Calculated properties

Within rev-vdW-DF2, a sheet of orthorhombic PdS2 in Pbca (1 layer) is found to have a cleavage energy of 0.4 J/m².
Within LDA, a two-dimensional crystal of tetragonal FeS in P4/nmm (2 layers) (remark: doubtful) is found to have a cleavage energy of 0.3 J/m².
Within PBE+D3(BJ), a sheet of TiRhCl6 in C2 (1 layer) (remark: doubtful: the cell's symmetry or starting geometry may have kept it from a lower structure) is found to have a cleavage energy of 0.2 J/m².
Within r2SCAN+rVV10, a two-dimensional crystal of rhombohedral GeBiSbSe₄ in R3m (1 layer) is found to have a cleavage energy of 0.4 J/m².
Within PBE+D3(BJ), a two-dimensional crystal of 1T-TaS₂ (1 layer) is found to have a cleavage energy of 0.6 J/m².
A two-dimensional crystal of monoclinic MoSeS in C2/m (2 layers) was studied in LDA, where its cleavage energy equals 0.3 J/m².
A two-dimensional crystal of monoclinic In₄TeSSe₂ in Cm (2 layers) was studied in PET-OMat-S+D3(BJ) (machine-learned potential), where its cleavage energy equals 0.3 J/m².
A two-dimensional crystal of hexagonal InS in P-6m2 (3 layers) was studied in LDA, where its cleavage energy equals 0.2 J/m².
Within PBE+D3(BJ), a sheet of BiSb3Se2Te4 in Pm (2 layers) is found to have a cleavage energy of 0.4 J/m².
A two-dimensional crystal of orthorhombic WMoS₃Te in Pmn2₁ (2 layers) was studied in MACE-MPA-0+D3(BJ) (machine-learned potential), where its cleavage energy equals 0.5 J/m².
Within vdW-DF2, a two-dimensional crystal of orthorhombic C in Fmmm (2 layers) is found to have a cleavage energy of 0.4 J/m².
Within PBE+D3(BJ), a sheet of TiSn2S6 in C2/m (2 layers) is found to have a cleavage energy of 0.4 J/m².
A sheet of MoTe4Br in P-1 (2 layers) was studied in r2SCAN+rVV10, where its cleavage energy equals 0.3 J/m².
Within PET-OMAD-S+D3(BJ) (machine-learned potential), a two-dimensional crystal of trigonal SnSSe in P3m1 (2 layers) is found to have a cleavage energy of 0.5 J/m².
Within PET-OMat-S+D3(BJ) (machine-learned potential), a two-dimensional crystal of tetragonal SiS₂ in P4₂/nmc (1 layer) is found to have a cleavage energy of 0.3 J/m².
A two-dimensional crystal of monoclinic ZrSnS₂Se₂ in Pm (2 layers) was studied in PET-OMat-S+D3(BJ) (machine-learned potential), where its cleavage energy equals 0.4 J/m².